Relaxed structures from a DFT study of an As vacancy near the interface of Al2O3 on In0.5Ga0.5As(110)

They can include metastable forms and reference structures, such as a clean host or a free molecule. Learned potentials proposed many of the starting structures, and made any amorphous part.

A periodic cell (Al60As53Ga30H4In24O90, net moment 1 μB), relaxed in HSE06:
261
Lattice="11.849 0 0 0 12.4576 0 0.4713 -0.3127 30.4117" pbc="T T T"
As 1.583 8.229 0.238
As 7.347 8.263 0.192
As 1.576 4.127 0.254
As 7.794 4.15 0.444
As 1.595 12.428 0.355
Ga 3.037 6.179 0.543
Ga 9.061 1.92 0.645
Ga 8.894 6.457 0.661
Ga 8.931 10.041 0.715
As 7.728 12.294 0.848
Ga 2.686 10.292 0.895
Ga 2.688 2.089 0.953
H 8.541 12.303 2.129
In 0.177 4.124 2.47
In 6.078 4.161 2.505
In 0.23 8.218 2.479
In 6.036 8.202 2.478
In 0.125 12.355 2.53
As 4.401 6.162 2.625
As 10.398 6.199 2.599
As 10.442 2.024 2.667
As 4.414 2.117 2.689
As 4.384 10.248 2.663
As 10.405 10.241 2.669
In 5.807 12.401 2.714
As 7.601 4.091 4.646
As 7.572 8.226 4.623
Ga 8.95 2.008 4.679
As 1.629 4.108 4.703
Ga 3.073 6.141 4.703
Ga 8.978 6.171 4.66
As 1.688 8.213 4.663
Ga 3.027 10.299 4.742
Ga 8.932 10.306 4.679
As 1.677 12.387 4.664
As 7.539 12.396 4.709
Ga 3.01 2.047 4.765
In 5.997 4.067 6.735
In 5.979 8.215 6.716
In 11.881 8.235 6.691
As 10.294 10.324 6.742
In 11.914 12.386 6.725
In 5.981 -0.047 6.823
As 4.365 2.019 6.844
As 10.31 1.996 6.762
In 11.904 4.077 6.823
As 4.391 6.132 6.783
As 10.306 6.147 6.755
As 4.41 10.309 6.789
As 1.636 -0.078 8.82
Ga 8.962 2.007 8.849
As 7.561 4.056 8.839
Ga 2.945 6.135 8.793
Ga 8.941 6.129 8.826
As 1.619 8.232 8.777
As 7.589 8.219 8.787
Ga 3 10.302 8.826
Ga 8.912 10.328 8.805
As 7.545 -0.042 8.915
Ga 2.969 2.031 8.919
As 1.563 4.08 9.009
As 4.413 6.113 10.788
In 11.846 8.213 10.823
In 11.876 -0.093 10.881
As 10.326 2.018 10.935
In 5.955 3.983 10.92
As 10.28 6.116 10.918
In 6.008 8.216 10.863
As 4.406 10.283 10.868
As 10.259 10.297 10.863
In 5.882 -0.018 10.978
As 4.221 2.031 11.066
In 11.96 4.104 11.294
Ga 3.265 6.53 12.854
As 1.616 8.284 12.894
Ga 8.797 10.285 12.863
As 1.692 12.288 12.921
Ga 8.908 1.91 12.97
As 7.51 3.995 13.009
Ga 8.896 6.079 12.974
As 7.514 8.147 12.991
Ga 3.12 10.284 12.963
As 7.452 -0.099 13.056
Ga 2.833 2.019 13.229
In 0.505 3.821 14.375
In 11.72 8.088 14.844
As 10.19 10.169 14.836
In 11.765 12.212 14.79
As 10.496 1.994 14.863
As 10.446 5.835 14.869
As 4.278 6.055 14.995
In 5.883 3.938 15.087
In 5.964 8.123 15.116
As 4.444 10.257 15.076
As 4.342 1.835 15.237
In 6.177 -0.121 15.4
Ga 2.471 6.296 16.695
Ga 2.699 9.885 16.78
As 7.839 3.829 16.895
Ga 9.052 5.967 16.941
Ga 8.941 10.228 16.965
As 1.512 12.143 16.963
Ga 9.474 1.844 17.104
Ga 2.708 1.988 17.082
As 1.317 4.103 17.073
As 1.014 8.161 17.102
As 7.62 8.015 17.172
As 7.859 -0.03 17.435
H 7.17 3.841 18.249
O 3.531 6.633 18.248
H 3.492 9.488 18.192
O 10.449 10.001 18.224
O 10.631 2.676 18.416
Al 11.458 11.41 18.564
O 9.92 5.506 18.775
O 3.416 1.463 18.875
Al 11.183 4.283 18.939
O 10.57 0.297 19.06
O 5.023 4.112 19.099
Al 2.2 0.114 19.342
Al 3.854 5.361 19.396
Al 3.907 7.987 19.368
Al 7.151 8.527 19.619
O 5.303 9.099 19.558
O 8.117 9.981 19.585
O 0.912 11.15 19.721
Al 9.866 9.26 19.754
Al 11.158 1.687 19.915
O 8.893 7.771 19.854
Al 4.067 2.728 19.954
O 6.308 11.637 20.029
O 1.145 1.348 20.233
O 2.831 4.127 20.173
Al 9.047 6.117 20.209
O 3.307 11.287 20.221
O 2.377 8.393 20.322
O 5.979 2.347 20.404
Al 6.287 4.076 20.357
O 0.817 5.78 20.423
O 4.613 6.633 20.379
Al 4.966 10.641 20.373
O 7.393 5.455 20.476
O 10.967 3.603 20.637
Al 1.985 10.107 20.561
O 11.397 8.598 20.678
Al 6.386 0.714 20.757
Al 8.269 11.222 20.783
Al 0.879 7.444 20.897
O 10.017 10.667 20.928
O 8.112 0.565 21.1
Al 1.721 4.671 21.447
O 6.796 8.005 21.382
Al 5.96 6.411 21.528
O 3.584 2.165 21.625
O 10.71 1.225 21.677
Al 1.885 1.828 21.753
O 5.466 4.594 21.847
O 9.897 5.97 21.814
Al 11.241 9.982 21.986
O 5.311 0.45 22.08
O 5.027 10.222 22.135
Al 9.06 1.451 22.229
Al 10.288 4.234 22.162
O 1.27 10.009 22.169
O 7.757 10.542 22.402
O 1.178 3.249 22.465
O 8.806 3.19 22.582
Al 6.508 9.285 22.555
O 2.679 5.472 22.698
O 0.635 7.125 22.719
O 1.459 0.553 22.932
Al 11.515 0.45 23.04
Al 4.859 2.008 22.957
Al 10.695 7.186 22.976
O 5.214 6.668 23.102
O 10.51 8.906 23.221
Al 4.376 5.083 23.298
O 11.124 11.278 23.334
Al 4.815 11.656 23.258
O 8.982 0.479 23.709
O 11.185 4.422 23.665
Al 2.01 9.702 23.734
O 2.937 8.222 23.846
O 6.504 2.034 23.861
Al 2.014 6.655 23.893
Al 7.998 11.425 23.945
O 4.324 3.458 23.994
O 4.125 0.791 24.13
Al 7.665 3.361 24.084
O 3.237 10.956 24.139
Al 0.508 3.034 24.245
O 6.191 8.757 24.184
O 6.303 11.754 24.224
O 11.223 1.603 24.336
Al 4.577 7.685 24.383
Al 2.388 0.594 24.459
O 6.957 4.791 24.64
O 10.155 6.717 24.588
Al 10.776 10.075 24.611
O 2.099 2.277 24.923
O 3.669 6.056 24.884
O 0.754 9.721 24.94
O 8.918 10.332 24.959
Al 6.098 0.779 25.234
Al 9.564 1.333 25.211
Al 11.273 5.365 25.22
O 8.876 2.972 25.332
O 0.957 6.416 25.373
Al 3.734 2.823 25.525
O 12.119 3.868 25.81
Al 6.596 8.527 25.901
O 2.088 -0.145 26.028
O 7.772 0.552 25.957
Al 3.341 11.063 25.979
O 7.569 7.031 26.065
Al 9.32 7.052 26.129
O 4.865 8.189 26.112
O 5.042 1.827 26.31
Al 6.886 5.336 26.277
O 4.941 11.448 26.329
O 10.816 10.331 26.393
Al 3.828 5.644 26.617
O 3.031 4.018 26.694
O 10.258 5.681 26.738
O 2.557 9.744 26.844
Al 0.696 9.965 26.783
Al 9.023 10.123 26.778
O 10.143 1.467 26.862
O 7.181 9.837 26.919
Al 9.025 3.075 27.143
O 5.412 5.458 27.074
Al 1.223 6.835 27.119
Al 1.355 3.694 27.186
O 9.489 8.386 27.266
O 2.939 6.99 27.415
O 7.765 4.324 27.467
Al 3.786 8.591 27.495
O 12.191 8.288 27.588
Al 7.947 0.371 27.715
Al 5.789 10.739 27.689
Al 1.787 0.366 27.788
O 0.976 2.022 27.808
O 0.792 5.28 27.926
O 0.536 11.499 27.96
O 9.107 11.502 27.962
Al 4.98 1.219 28.058
Al 11.118 1.894 28.246
O 6.315 -0.105 28.28
O 3.408 0.577 28.265
O 8.093 2.014 28.273
O 10.431 3.542 28.313
Al 10.904 5.236 28.328
O 4.797 9.566 28.485
Al 10.695 8.268 28.608
Al 6.979 3.333 28.827
Al 10.752 11.507 28.768
O 5.464 2.584 28.981
O 10.529 6.617 29.342
O 10.709 0.738 29.496
O 10.586 9.833 29.479
H 4.574 5.858 29.798

A periodic cell (Al60As53Ga30H4In24O90, charge -2, net moment 1 μB), relaxed in HSE06:
261
Lattice="11.849 0 0 0 12.4576 0 0.4713 -0.3127 30.4117" pbc="T T T"
As 1.581 4.147 0.238
As 1.579 8.264 0.234
As 7.357 8.283 0.19
As 1.6 0.006 0.353
As 7.788 4.168 0.449
Ga 3.037 6.211 0.528
Ga 9.055 1.94 0.667
Ga 8.897 6.47 0.667
Ga 8.941 10.055 0.721
As 7.723 12.311 0.845
Ga 2.689 10.323 0.897
Ga 2.697 2.12 0.962
H 8.535 12.315 2.126
In 0.184 4.153 2.465
In 6.072 4.194 2.526
In 0.232 8.25 2.49
In 6.038 8.238 2.484
In 0.131 12.391 2.541
As 4.397 6.2 2.604
As 10.399 6.227 2.597
In 5.809 -0.025 2.736
As 4.412 2.148 2.701
As 10.443 2.056 2.673
As 4.379 10.283 2.666
As 10.408 10.276 2.67
As 7.57 8.273 4.624
As 1.671 -0.031 4.677
As 7.536 -0.023 4.725
Ga 8.95 2.047 4.705
As 7.597 4.131 4.655
As 1.624 4.151 4.69
Ga 3.071 6.185 4.692
Ga 8.976 6.213 4.673
As 1.676 8.254 4.673
Ga 8.936 10.348 4.696
Ga 3.005 2.088 4.79
Ga 3.023 10.337 4.762
As 4.402 6.189 6.744
In 5.983 8.274 6.737
In 11.878 8.283 6.729
In 11.906 -0.021 6.756
As 10.297 2.043 6.781
In 5.995 4.115 6.766
In 11.893 4.125 6.822
As 10.294 6.197 6.757
As 4.397 10.361 6.805
As 10.283 10.375 6.758
In 5.975 0.006 6.857
As 4.354 2.068 6.865
Ga 2.994 6.165 8.782
Ga 8.925 6.186 8.848
As 1.607 8.257 8.803
As 7.57 8.276 8.812
Ga 8.874 10.392 8.828
As 1.617 -0.031 8.852
Ga 8.984 2.074 8.924
As 7.549 4.106 8.866
Ga 2.971 10.334 8.856
As 7.524 0.035 8.956
Ga 2.944 2.088 8.961
As 1.563 4.144 8.964
As 4.35 6.173 10.814
In 11.832 0.03 10.922
In 5.885 4.067 10.927
As 10.291 6.159 10.9
In 5.955 8.219 10.887
In 11.81 8.303 10.874
As 4.388 10.32 10.884
As 10.233 10.392 10.868
In 5.815 0.05 11.015
As 10.41 2.231 10.964
As 4.149 2.103 11.136
In 0.379 4.377 11.42
Ga 2.65 5.965 12.644
Ga 8.903 1.969 12.932
As 1.643 8.244 12.866
Ga 8.754 10.302 12.866
As 1.684 12.304 12.933
As 7.459 4.023 13.026
Ga 8.901 6.075 12.955
As 7.497 8.145 12.996
Ga 3.057 10.256 12.964
As 7.441 -0.058 13.058
Ga 2.704 2.09 13.359
In 0.605 3.67 14.482
As 10.495 5.787 14.83
As 4.121 6.015 14.802
In 11.736 8.073 14.778
As 10.166 10.137 14.833
In 11.723 12.193 14.764
As 10.452 1.977 14.87
In 5.783 3.993 15.104
In 5.858 8.02 15.067
As 4.432 10.224 15.065
As 4.347 1.811 15.267
In 6.159 -0.144 15.405
Ga 2.494 6.273 16.64
Ga 2.682 9.843 16.755
As 7.804 3.833 16.879
Ga 9.063 5.952 16.878
Ga 8.923 10.195 16.951
As 1.506 12.119 16.958
Ga 9.401 1.827 17.073
Ga 2.716 1.971 17.096
As 7.586 7.976 17.138
As 0.998 8.118 17.073
As 1.33 4.082 17.176
As 7.836 -0.07 17.441
O 3.538 6.621 18.219
H 3.466 9.438 18.2
O 10.447 9.967 18.223
H 7.234 3.878 18.285
O 10.567 2.61 18.424
Al 11.472 11.371 18.536
O 9.921 5.462 18.769
O 3.428 1.428 18.899
Al 11.156 4.212 18.897
O 10.577 0.226 19.097
O 5.014 4.09 19.087
Al 2.201 0.085 19.323
Al 3.905 7.975 19.334
Al 3.836 5.341 19.361
Al 7.157 8.491 19.589
O 5.308 9.078 19.558
O 8.115 9.948 19.581
Al 9.864 9.238 19.749
O 0.916 11.113 19.717
Al 11.154 1.639 19.9
O 8.902 7.745 19.856
Al 4.07 2.71 19.952
O 6.321 11.606 20.056
O 1.146 1.315 20.231
O 2.846 4.106 20.191
Al 9.058 6.088 20.188
O 3.317 11.267 20.227
Al 6.287 4.066 20.329
O 2.393 8.377 20.335
O 5.984 2.336 20.406
O 4.607 6.608 20.358
Al 4.97 10.612 20.374
O 7.395 5.441 20.475
O 0.854 5.785 20.463
O 10.989 3.579 20.624
Al 1.997 10.087 20.555
Al 6.396 0.701 20.743
O 11.399 8.574 20.697
Al 8.26 11.202 20.763
Al 0.9 7.441 20.91
O 10.001 10.633 20.941
O 8.119 0.55 21.098
O 6.796 7.985 21.371
Al 1.736 4.654 21.452
Al 5.955 6.395 21.504
O 3.592 2.144 21.63
O 10.72 1.21 21.681
Al 1.892 1.806 21.739
O 5.471 4.575 21.839
O 9.91 5.952 21.807
Al 11.244 9.964 21.979
O 5.338 0.444 22.085
Al 10.318 4.219 22.141
O 5.033 10.21 22.146
Al 9.071 1.437 22.221
O 1.278 9.996 22.167
O 7.756 10.525 22.399
O 1.192 3.225 22.467
Al 6.514 9.262 22.542
O 8.83 3.179 22.576
O 2.683 5.449 22.719
O 0.649 7.132 22.74
O 1.471 0.537 22.931
Al 4.872 2.003 22.943
Al 11.529 0.436 23.035
Al 10.705 7.177 22.962
O 5.217 6.655 23.089
O 10.517 8.895 23.229
Al 4.386 5.069 23.285
O 11.134 11.266 23.333
Al 4.836 11.652 23.26
O 8.988 0.47 23.707
O 11.202 4.406 23.658
Al 2.02 9.691 23.726
O 6.527 2.042 23.85
Al 2.025 6.647 23.896
O 2.952 8.215 23.854
Al 8.011 11.409 23.928
O 4.342 3.448 23.994
O 4.143 0.787 24.126
Al 7.696 3.366 24.067
O 3.239 10.956 24.136
Al 0.526 3.017 24.238
O 6.206 8.739 24.18
O 6.323 11.758 24.235
O 11.238 1.587 24.336
Al 4.592 7.668 24.38
Al 2.407 0.57 24.453
O 6.985 4.789 24.634
O 10.17 6.701 24.58
Al 10.79 10.065 24.607
O 2.114 2.255 24.923
O 3.689 6.047 24.886
O 0.77 9.713 24.94
O 8.929 10.329 24.958
Al 6.144 0.806 25.211
Al 9.579 1.326 25.205
Al 11.29 5.351 25.21
O 8.897 2.969 25.325
O 0.972 6.403 25.377
Al 3.748 2.803 25.516
O 12.139 3.856 25.804
Al 6.61 8.515 25.896
O 2.098 -0.16 26.029
O 7.795 0.569 25.959
Al 3.342 11.041 25.977
O 7.586 7.02 26.063
Al 9.338 7.039 26.12
O 4.882 8.171 26.113
O 5.068 1.813 26.299
Al 6.905 5.325 26.271
O 4.943 11.39 26.331
O 10.829 10.318 26.388
Al 3.844 5.628 26.615
O 3.048 4.001 26.69
O 10.273 5.666 26.731
O 2.566 9.722 26.847
Al 0.707 9.951 26.782
Al 9.037 10.111 26.773
O 10.16 1.464 26.857
O 7.198 9.82 26.919
Al 9.044 3.063 27.138
O 5.43 5.439 27.068
Al 1.237 6.824 27.119
Al 1.37 3.68 27.185
O 9.504 8.374 27.257
O 2.954 6.974 27.414
O 7.783 4.312 27.46
Al 3.803 8.575 27.498
O 12.201 8.274 27.582
Al 7.964 0.365 27.715
Al 5.801 10.716 27.689
Al 1.802 0.351 27.796
O 0.99 2.008 27.805
O 0.804 5.269 27.922
Al 5.001 1.206 28.046
O 0.552 11.48 27.956
O 9.121 11.494 27.951
O 3.43 0.567 28.245
Al 11.132 1.883 28.247
O 6.33 -0.12 28.266
O 8.113 2.006 28.277
O 10.447 3.533 28.31
Al 10.917 5.227 28.326
O 4.819 9.539 28.493
Al 10.706 8.261 28.607
Al 6.999 3.327 28.829
Al 10.766 11.499 28.766
O 5.484 2.573 28.965
O 10.54 6.611 29.332
O 10.726 0.722 29.486
O 10.597 9.827 29.47
H 4.555 5.892 29.764

A periodic cell (Al60As53Ga30H4In24O90, charge -1), relaxed in HSE06:
261
Lattice="11.849 0 0 0 12.4576 0 0.4713 -0.3127 30.4117" pbc="T T T"
As 1.605 4.162 0.227
As 1.601 8.28 0.235
As 7.367 8.292 0.196
As 1.616 0.019 0.357
As 7.804 4.169 0.447
Ga 3.057 6.227 0.523
Ga 9.071 1.939 0.667
Ga 8.908 6.478 0.664
Ga 8.956 10.059 0.725
Ga 2.702 10.34 0.905
As 7.741 12.314 0.858
Ga 2.718 2.135 0.955
H 8.555 12.317 2.139
In 0.203 4.168 2.446
In 6.096 4.206 2.522
In 0.256 8.265 2.486
In 6.054 8.254 2.485
In 0.154 12.405 2.544
As 4.42 6.213 2.6
As 10.421 6.242 2.594
In 5.827 -0.009 2.737
As 10.464 2.07 2.675
As 4.432 2.164 2.701
As 4.399 10.299 2.673
As 10.432 10.289 2.672
As 7.598 8.294 4.619
As 1.696 -0.013 4.684
As 7.563 -0.005 4.725
Ga 8.971 2.064 4.702
As 7.626 4.149 4.652
As 1.654 4.169 4.671
Ga 3.097 6.207 4.681
Ga 8.998 6.234 4.664
As 1.706 8.277 4.673
Ga 8.963 10.367 4.69
Ga 3.031 2.105 4.786
Ga 3.056 10.361 4.769
As 4.444 6.213 6.727
In 6.021 8.298 6.728
In 11.9 8.312 6.717
In 11.931 0 6.755
As 10.324 2.067 6.788
In 6.03 4.132 6.756
In 11.907 4.151 6.773
As 10.317 6.225 6.753
As 4.444 10.39 6.813
As 10.301 10.4 6.763
In 6.026 0.04 6.864
As 4.39 2.086 6.863
Ga 3.029 6.197 8.742
Ga 8.957 6.205 8.844
As 1.635 8.281 8.791
As 7.601 8.298 8.816
Ga 3.005 10.354 8.847
Ga 8.897 10.427 8.831
As 1.644 -0.015 8.851
Ga 2.983 2.091 8.948
Ga 9.051 2.138 8.947
As 7.572 4.135 8.874
As 1.621 4.16 8.882
As 7.573 0.092 8.976
As 4.364 6.185 10.792
In 11.826 8.356 10.845
In 11.867 0.057 10.921
In 5.898 4.072 10.927
As 10.324 6.198 10.908
In 5.979 8.234 10.881
As 4.418 10.341 10.883
As 10.247 10.434 10.872
In 5.843 0.076 11.016
As 10.507 2.301 11.013
As 4.15 2.116 11.148
In 0.507 4.513 11.292
Ga 2.642 6.053 12.575
Ga 8.943 1.998 12.942
As 1.628 8.289 12.861
Ga 8.768 10.314 12.867
As 7.476 4.032 13.02
Ga 8.926 6.072 12.959
As 7.52 8.143 12.989
Ga 3.101 10.265 12.965
As 1.683 12.284 12.95
As 7.472 -0.032 13.052
Ga 2.678 2.065 13.353
In 0.597 3.642 14.654
As 10.52 5.771 14.835
As 4.073 5.988 14.76
In 11.738 8.068 14.788
As 10.157 10.122 14.841
In 11.726 12.166 14.789
As 10.449 1.947 14.908
In 5.851 8.001 15.034
In 5.784 3.986 15.081
As 4.445 10.219 15.068
As 4.323 1.817 15.254
In 6.16 -0.135 15.381
Ga 2.488 6.266 16.642
Ga 2.69 9.84 16.76
As 7.792 3.812 16.867
Ga 9.063 5.921 16.888
Ga 8.898 10.181 16.955
As 1.508 12.104 16.966
Ga 9.396 1.798 17.114
Ga 2.724 1.941 17.119
As 7.569 7.943 17.121
As 1.002 8.115 17.075
As 1.357 4.067 17.248
As 7.803 -0.081 17.441
O 3.55 6.602 18.205
H 3.474 9.437 18.19
O 10.429 9.957 18.211
H 7.185 3.891 18.251
O 10.564 2.616 18.435
Al 11.456 11.357 18.544
O 9.91 5.455 18.765
O 3.422 1.409 18.911
Al 11.15 4.214 18.936
O 10.566 0.231 19.068
O 5.01 4.067 19.094
Al 2.189 0.068 19.342
Al 3.899 7.953 19.334
Al 3.834 5.321 19.359
O 5.3 9.06 19.544
Al 7.145 8.475 19.584
O 8.104 9.934 19.566
Al 9.854 9.221 19.742
O 0.9 11.101 19.723
O 8.889 7.729 19.835
Al 11.14 1.628 19.91
Al 4.062 2.694 19.969
O 6.311 11.589 20.054
O 1.132 1.304 20.238
O 2.837 4.093 20.192
Al 9.042 6.076 20.191
O 3.303 11.242 20.221
Al 6.278 4.045 20.345
O 2.376 8.354 20.316
O 5.972 2.315 20.419
O 0.83 5.758 20.445
O 4.595 6.592 20.355
Al 4.96 10.592 20.368
O 7.385 5.42 20.468
O 10.957 3.569 20.643
Al 1.982 10.064 20.554
O 11.39 8.562 20.682
Al 6.378 0.679 20.758
Al 8.246 11.182 20.761
Al 0.881 7.418 20.901
O 9.995 10.622 20.924
O 8.103 0.53 21.101
O 6.788 7.967 21.361
Al 1.723 4.643 21.454
Al 5.941 6.38 21.506
O 3.576 2.134 21.642
O 10.7 1.19 21.679
Al 1.875 1.799 21.75
O 5.462 4.565 21.843
O 9.888 5.943 21.809
Al 11.234 9.953 21.973
O 5.299 0.418 22.08
O 5.021 10.179 22.133
Al 9.05 1.42 22.228
Al 10.28 4.207 22.16
O 1.269 9.975 22.166
O 7.752 10.501 22.391
O 1.171 3.219 22.468
Al 6.506 9.242 22.538
O 8.799 3.16 22.588
O 2.673 5.437 22.716
O 0.633 7.106 22.727
O 1.455 0.529 22.94
Al 11.51 0.426 23.042
Al 4.857 1.977 22.962
Al 10.691 7.163 22.964
O 5.202 6.646 23.085
O 10.509 8.882 23.22
Al 4.816 11.618 23.25
Al 4.377 5.056 23.292
O 11.122 11.252 23.324
O 8.976 0.45 23.71
O 11.177 4.398 23.666
Al 2.011 9.677 23.73
O 2.936 8.197 23.848
O 6.498 1.999 23.865
Al 2.011 6.633 23.893
Al 7.997 11.389 23.925
O 4.328 3.434 23.997
O 4.129 0.761 24.143
Al 7.653 3.331 24.085
O 3.246 10.923 24.139
Al 0.503 3.013 24.244
O 6.198 8.721 24.175
O 6.305 11.718 24.215
O 11.218 1.579 24.339
Al 4.579 7.66 24.376
Al 2.388 0.584 24.461
O 6.951 4.765 24.644
O 10.155 6.697 24.583
Al 10.779 10.053 24.603
O 2.1 2.263 24.927
O 3.681 6.037 24.887
O 0.757 9.703 24.938
O 8.919 10.308 24.952
Al 6.075 0.731 25.245
Al 9.552 1.307 25.212
Al 11.273 5.347 25.216
O 8.868 2.948 25.334
O 0.957 6.397 25.374
Al 3.737 2.81 25.529
O 12.12 3.852 25.81
Al 6.599 8.51 25.893
O 2.091 -0.163 26.027
O 7.762 0.531 25.963
Al 3.352 11.054 25.974
O 7.571 7.013 26.064
Al 9.323 7.039 26.122
O 4.867 8.181 26.105
O 5.044 1.819 26.315
Al 6.887 5.319 26.278
O 4.954 11.464 26.32
O 10.82 10.327 26.384
Al 3.832 5.631 26.62
O 3.033 4.007 26.698
O 10.257 5.667 26.734
O 2.565 9.737 26.839
Al 0.7 9.958 26.777
Al 9.026 10.114 26.77
O 10.138 1.448 26.862
O 7.182 9.826 26.908
Al 9.025 3.058 27.141
O 5.416 5.451 27.081
Al 1.223 6.825 27.115
Al 1.356 3.683 27.189
O 9.494 8.377 27.257
O 2.94 6.98 27.411
O 7.768 4.31 27.468
Al 3.789 8.58 27.491
O 12.195 8.28 27.581
Al 7.952 0.36 27.719
Al 5.798 10.735 27.679
Al 1.792 0.352 27.794
O 0.979 2.008 27.805
O 0.79 5.272 27.923
O 0.543 11.485 27.959
O 9.109 11.488 27.96
Al 4.986 1.213 28.061
Al 11.12 1.88 28.242
O 6.319 -0.115 28.286
O 3.417 0.563 28.255
O 8.097 2.003 28.281
O 10.435 3.529 28.306
Al 10.902 5.226 28.325
O 4.802 9.564 28.467
Al 10.698 8.264 28.603
Al 6.989 3.325 28.838
Al 10.757 11.5 28.766
O 5.472 2.574 28.99
O 10.535 6.614 29.333
O 10.719 0.726 29.492
O 10.597 9.828 29.474
H 4.581 5.91 29.764
